Calculated properties

formula & symmetry & case & theory & remark & ¹⁷O HFC principal value Aii (lowest in magnitude) [MHz] & intermediate-magnitude principal value of the ¹⁷O hyperfine tensor [MHz] & ¹⁷O HFC principal value Aii (greatest in magnitude) [MHz] & core contribution to the ¹⁷O Fermi contact term [MHz] \\
\hline
monoclinic hafnium(IV) oxide & P2₁/c, monoclinic & pair made of the O vacancy and an Al atom occupying a Hf lattice site, charge +2, spin 1/2, on the O site with 3 Hf at a mean 2.08 Å, about C1 symmetry, nucleus: O with 1 Al at 1.85 Å and 2 Hf at 2.08 to 2.18 Å, 2.39 Å from the atom with the most spin & HSE & - & -12.9 & -13.3 & -71.2 & 16.0 \\
alpha-quartz SiO2 & P3221 & C on Si's site next to C on Si's site, charge +1, spin 1/2, about C1 symmetry, nucleus: O with 2 Si at 1.60 to 1.61 Å, 2.6 Å from the atom with the most spin & HSE & - & -5.29 & -5.74 & -14.8 & 2.07 \\
α-Al2O3 & R-3c & interstitial Al, charge 0, spin 1/2, about C3 symmetry, nucleus: O with 4 Al at 1.81 to 2.02 Å, 1.81 Å from the atom with the most spin, mean of 3 alike & HSE & the state is in doubt & -71.7 & -71.9 & -95.7 & 4.96 \\